| Compound | Space group | Case | Method | Result | lab value |
|---|---|---|---|---|---|
| Hf2N | P42/mnm | - | GGA-PBEsol | volume 15.1 Å^3/atom | - |
| Ag₂GeSSe₂ | Cmc2₁ | neutral silver monovacancy (V(Ag)), Ag-rich | r2SCAN+rVV10 | defect formation energy 0.47 eV | - |
| CuPt-ordered InGaP2 | R3m | (11-20) surface | r²SCAN | E_vac − E_VBM 5.42 eV | - |
| Ruddlesden-Popper barium orthostannate | - | - | HSE | computed minimum direct band gap 4.81 eV; computed band gap including spin-orbit coupling 4.45 eV; mass density 6.64 g/cm³; energy relative to the most stable decomposition products -31 meV per atom | Ba2SnO4 (I4/mmm): density = 6.4 g/cm³ (nanostructure, experimental, nanocrystalline powder, hydrostatic in toluene) |